r2SCAN run on amorphous InGaZnO4 cooled from the melt at 3 K/ps, O atom (bonded to 1 Ga and 2 Zn at 1.84 to 1.91 Å), defect-free, melt-quenched sample 4 (remark: such values missed their lab check; a learned potential made the glass) finished: NQCC C_Q for ¹⁷O = 5.82 MHz, asymmetry parameter η of the electric field gradient tensor = 0.44